Simulation summary

gaseous RhF5⁺, quartet, cation of: rhodium pentafluoride by B2GP-PLYP-D3(BJ)//ωB97X-D3(BJ) → electronic energy of the doublet relative to the quartet 1.05 eV
hcp cobalt metal in P6₃/mmc, Be substitutional by RPBE (remark: this method missed its lab check) → defect relaxation volume -3.0 Å3, slope of the defect formation energy versus biaxial strain in the (001) plane (tensile positive) 59 meV/%, strain coefficient of the formation energy for uniaxial stress along [100], tension positive 17 meV/%
polar orthorhombic (Pca21) ZrO2 with Cr on 12.5% of the cation sites and compensating vacancies on 3.12% of the O sites, stress-free, one quasi-random Zr28Cr4O62 cell, uniform polarization reversal through the tetragonal structure by r²SCAN+rVV10 (remark: the tetragonal structure is distorted) → mean displacement of the anion sublattice relative to the cation sublattice 0.425 Å, average effective charge carried by an anion during switching -1.94 e
CF₃C(O)CC(CF₃)O* dissociation into CC(CF₃)O* and CF₃CO* on Rh(111) by r²SCAN+rVV10//rev-vdW-DF2 (remark: the same calculation in rev-vdW-DF2 missed its lab check; the slab's lower magnetic state isn't used) → activation energy from the adsorbed reactant 0.61 eV
Si (elemental silicon), Fe interstitial paired with a Zn substitutional, charge 0, spin 2, about Cs symmetry, nucleus: Si with 4 Si at 2.36 to 2.40 Å and 1 Fe at 2.91 Å, 2.91 Å from the atom with the most spin, mean of 2 alike by PBEsol on HSE06 geometries (remark: the isotropic part lacks core polarization) → isotropic hyperfine constant a(²⁹Si) -6.09 MHz, ²⁹Si anisotropic hyperfine parameter b (with A∥ = a + 2b) -0.50 MHz
gas-phase dissociative electron attachment e⁻ + TiCpMe2 → TiMe2⁻ + Cp by CCSD(T)//ωB97X-D3(BJ) (remark: not checked against measurements) → thermodynamic energy threshold E_thr at 0 K 3.80 eV
reduced-density amorphous InGaZnO₄ (ρ = 5.53 g cm⁻³), O atom (bonded to 3 In and 1 Zn; 3.14 Å from the defect) at interstitial H (charge -1; as a hydroxyl; nearest metals Zn at 2.4 Å, Zn at 2.5 Å, Zn at 2.7 Å, In at 3.2 Å and Ga at 3.3 Å) by DFT-r2SCAN (remark: such values missed their lab check; a learned potential made the glass; it may ionize in a larger cell; metals trap two of the electrons, and in HSE06 such forms are almost never as stable as charge +1; includes a lasting rearrangement of the glass) → ¹⁷O quadrupole coupling constant (C_Q) -2.95 MHz, asymmetry η_Q of the quadrupole coupling tensor 0.63
gas-phase reaction SnMe3(SiCl3) → SnMe3 + SiCl3 by a collision-limit estimate on PBE0-D3(BJ) (remark: not checked against measurements) → maximum possible log10 k∞ at 200 °C, k∞ in s⁻¹ -12.2, maximum possible log10 k∞ at 300 °C, k∞ in s⁻¹ -6.7, maximum possible log10 k∞ at 400 °C, k∞ in s⁻¹ -2.8
non-crystalline In–Ga–Zn oxide with [In]:[Ga]:[Zn] = 5:1:6, O atom (bonded to 1 In, 1 Ga and 1 Zn; 3.05 Å from the defect) at an O vacancy holding one H (charge +1; as H on metal; the missing O was bonded to 2 In and 2 Zn; nearest metals Zn at 1.9 Å, In at 2.0 Å, In at 2.2 Å, Zn at 2.4 Å and Zn at 3.0 Å) by DFT-r2SCAN (remark: not checked against measurements; a learned potential made the glass; without the cell's charged background, about 0.2 eV higher per unit of positive charge; with the core hole its sign may differ) → O 1s XPS binding energy shift (initial-state approximation) referenced to the mean of all O sites in the defect-free film -0.26 eV, O 1s binding energy shift in the initial-state approximation, relative to the same atom without the defect 0.08 eV
gaseous RhMe, name: methylrhodium by B2GP-PLYP-D3(BJ)//ωB97X-D3(BJ) (remark: the singlet is spin-contaminated, so the true gap may differ much; a ground state's spin is unsure) → electronic energy difference (singlet minus triplet) 0.23 eV
coherently strained Re on Ti(0001) by DFT-PBEsol (remark: the same calculation in r2SCAN+rVV10 missed its lab check on wetting; the slab's magnetism may be an artefact; a layer relaxed to another structure in this method) → film growth energy per atom for monolayer 3, referenced to the relaxed bulk metal 0.28 eV
gas-phase dissociation GaMe2(iPr) → GaMe2 + iPr by ωB97M-V//ωB97X-D3(BJ) (remark: not checked against measurements) → bond strength (BDE, 0 K) 2.81 eV
the aqueous equilibrium [CoF(H2O)5]²⁺ + F⁻ ⇌ [CoF2(H2O)4]⁺ + H2O by r²SCAN-D4/SMD//B3LYP-D4 with 12 explicit outer waters (remark: the same calculation in ωB97M-V/SMD missed its lab check; the method's mean absolute error on like measurements is 1.9 log units) → binding constant expressed as log10 K at 25 °C -1.2
S at the Σ5 (210)[001] symmetric tilt grain boundary in fcc Ag, one solute atom per 0.75 nm² by DFT-PBEsol (remark: only its sign in r2SCAN was checked against measurements) → Rice-Wang embrittlement energy per solute atom, signed negative for embrittlers and positive for cohesion enhancers, solute not redistributed after cleavage -0.67 eV
β-Si₃N₄(0001) with surface densities of 6.0 nm⁻² for NH₂ and 6.0 nm⁻² for NH, band of the antisymmetric deformation of CH3 bonded to O (6 modes per cell) at the reacting site after the step N-H* + Hf(OMe)4 → N-Hf(OMe)3* + MeOH, 1.5 nm² cell by DFT-PBEsol (remark: such values missed their lab check in r2SCAN+rVV10; the product may have lower forms) → intensity-weighted mean harmonic frequency 1416 1/cm
Pnma Rh2Si(010) under a thin melt-quenched Al2O3 layer, layer of 50 atoms per nm², mean of 2 samples, 80 Å² surface cell by LAK + Boltzmann transport (remark: the same calculation in r2SCAN missed its lab check on pure metals; a learned potential made the layer; a wider cell would probably scatter more) → drift-momentum loss fraction 1 − p on electron scattering (specular = 0) 0.687, (ρ_film − ρ_0)·t/2 for a thick film with two identical surfaces, averaged over current directions 16.47 μΩ cm nm, (ρ − ρ_bulk)·d per surface of a thick film, current parallel to [100] 21.87 μΩ cm nm, (ρ − ρ_bulk)·d per surface of a thick film, current parallel to [001] 11.06 μΩ cm nm
anatase cell of 8 TiO₂ units in which yttrium replaces 4 of the titanium atoms and 2 oxygen atoms are missing, lowest arrangement found, stress-free, space group C2/c, the ideal anatase cell's axes a ≤ b by r²SCAN+rVV10 (remark: not checked against measurements; the anatase cell is probably only metastable; the anatase cell is partly reconstructed) → lattice parameter a 3.663 Å, b 3.988 Å, unit cell parameter c 10.921 Å, V/Z 39.79 Å3, maximum deviation of the cell angles from 90° 4.0 degrees
reaction NbF₂Cl₃(g) + e⁻ → NbFCl₃⁺(g) + F(g) + 2e⁻ by B2GP-PLYP-D3(BJ)//ωB97X-D3(BJ) (remark: not checked against measurements) → thermodynamic energy threshold E_thr at 0 K 12.55 eV
amorphous Ga-Zn-O with Ga:Zn = 2:1, Ga atom (bonded to 4 O at 1.84 to 1.88 Å), defect-free, quenched sample 1 by DFT-r2SCAN (remark: such values missed their lab check; a learned potential made the glass) → ⁷¹Ga NMR quadrupolar coupling parameter C_Q -5.9 MHz, asymmetry η_Q of the quadrupole coupling tensor 0.43
CeO2 in Fm-3m, cleavage on the (111) plane, fluorite-type structure, cut between atomic planes 1.57 Å apart, with O outermost on both sides by DFT-r2SCAN (remark: on a k-mesh that may miss the band edges) → theoretical band gap at a rigid opening of 1.05 Å 2.02 eV, theoretical band gap at a rigid opening of 1.4 Å 2.04 eV, theoretical band gap at a rigid opening of 1.9 Å 2.07 eV, theoretical band gap at a rigid opening of 2.6 Å 2.10 eV, theoretical band gap at a rigid opening of 3.6 Å 2.11 eV
single Ni atom inserted into an amorphous SiN:H network with 20 at.% H, charge 0, mean over cells' lowest sites by DFT-r2SCAN (remark: this method missed its lab check; the glass is a bond-switching model) → d_NN of Ni 1.51 Å
AlN (aluminium nitride), Ta substituting for Al, in its lowest form at each charge by DD-r²SCAN (remark: not checked against measurements) → algebraically smallest eigenvalue of P_ij, the elastic dipole tensor, in the +1 charge state with E_F at the valence-band edge (positive if the crystal expands) 6.6 eV, intermediate principal value of the force dipole tensor (elastic dipole, positive for dilation of the crystal) in the +1 charge state, E_F at the valence band top 9.6 eV, largest eigenvalue of the defect force-dipole tensor at charge +1, with the Fermi level at the valence band edge (positive when the defect expands the lattice) 9.9 eV
gaseous BMe(OH)2, name: dihydroxy(methyl)borane by ωB97M-V without VV10//ωB97X-D3(BJ) (remark: not checked against measurements) → average static electronic dipole polarizability 5.44 Å3
6.25 cat.% Al + 3.12 cat.% Ge co-doped tetragonal ZrO₂ (P42/nmc) with compensating O vacancies on 1.56% of O sites, stress-free, one quasi-random Zr29Al2GeO63 cell by r²SCAN+rVV10 → effective CN of O 3.1, average bond distance of O to its bonded neighbors 2.095 Å
HNEt2 adsorbed on Ru(0001), with a quarter layer of O in hcp hollows (2×2), coverage 0.99 per nm², intact by r²SCAN+rVV10 → adsorbate charge state from Bader charge analysis (net charge, electron gain negative) 0.15 e, change in work function on adsorption (ΔΦ) -1.13 eV
InP (indium(III) phosphide), Mg substituting for In, charge -1, no free-carrier scattering, 1e20 defects/cm³ by PBEsol (partly with r²SCAN force constants) + T-matrix and Boltzmann transport (remark: the same calculation in r2SCAN missed its lab check on dopants that give free carriers; the change in the bonds probably reaches beyond the atoms calculated) → average mass-only phonon-defect scattering rate at 0.5 THz 0.035 ns⁻¹, average mass-only phonon-defect scattering rate at 1 THz 0.65 ns⁻¹, average mass-only phonon-defect scattering rate at 1.5 THz 4.8 ns⁻¹, average mass-only phonon-defect scattering rate at 2 THz 26 ns⁻¹, average mass-only phonon-defect scattering rate at 3 THz 130 ns⁻¹
formation of SiF₃(NH₂) and SiH₃(OH) from SiF₃(OSiH₃) and NH₃ in aqueous solution, undissociated molecules at 1 mol/L in pure water, no explicit solvent by DLPNO-CCSD(T)/CBS//B3LYP-D4 plus ωB97M-V/SMD solvation (remark: checked against only a few measurements) → ΔG at 25 °C 37.2 kJ/mol
4H-carborundum, Ag substituting for C, on the 2b site with 4 Si neighbours at a mean 1.88 Å by DFT-HSE06 → nearest-neighbour Ag–Si distance, charge state 0 2.31 Å, displacement of Ag from the lattice site in charge state 0 0.45 Å, nearest-neighbour Ag–Si distance, charge state -1 2.28 Å, displacement of Ag from the lattice site in charge state -1 0.36 Å
gas-phase ion-pair formation e⁻ + iPr-amd → (CH3)2CHNC(CH3)NC(CH3)2⁺ + H⁻ + e⁻, parent molecule: the neutral radical of the N,N'-diisopropylacetamidinato ligand by ωB97M-V//ωB97X-D3(BJ) (remark: not checked against measurements) → thermodynamic energy threshold E_thr at 0 K 8.40 eV
silanol-terminated SiO₂ (α-cristobalite, (101) face) with 4.9 single ≡Si–OH sites per nm², C atom (bonded to 3 H and C; one of 3 alike) of intact adsorbed AlEt3, coverage 0.61 per nm² by r²SCAN on r²SCAN+rVV10 geometries → net Bader charge of the carbon atom in the ground state 0.06 e, final-state partial charge on C from Bader analysis, including the charge of the core hole -1.07 e, increase in the adsorbate's Bader electron population with the core hole (an overestimate of the charge transfer) 0.05, range of initial-state C 1s core-level shifts among like atoms (max − min) 0.60 eV
p(2×1)-O/Mo(110) (0.5 ML, threefold hollow), surface Mo atom (bonded to O and 10 Mo, and to N of the adsorbate; 1.2 Å below the adsorbate-free surface's top heavy atom; one of 2 alike) beside intact adsorbed N2O, coverage 0.89 per nm² by RPBE ΔSCF on r²SCAN+rVV10 geometries (remark: at best metastable, as a reacted form is lower) → Mo 3d5/2 BE (vs. E_F, one-point calibration to experiment) 228.01 eV, molybdenum 3d5/2 core-electron binding energy shift (ΔCEBE) from the same level in the substrate 0.11 eV
scission of chemisorbed RuI₂ into adsorbed RuI and adsorbed I on CsCl-type RuSi(110) with Ru/Si termination by rev-vdW-DF2 → stretched Ru-I bond length in the TS geometry (bond breaking) 3.94 Å, imaginary frequency of the transition state (magnitude, rigid slab) 30 1/cm, net adsorbate charge at the transition state from Bader analysis -1.03 e, E_ZPE(TS) − E_ZPE(IS) -0.01 eV